According to r²SCAN, ZrRuGa in #189 has a resistivity–mean free path product along the worst axis of 48.7 ×10⁻¹⁶ Ω m².

According to r²SCAN, MgNi5Al4 in P4/mmm has a resistivity–mean free path product along the worst axis of 10.2 ×10⁻¹⁶ Ω m².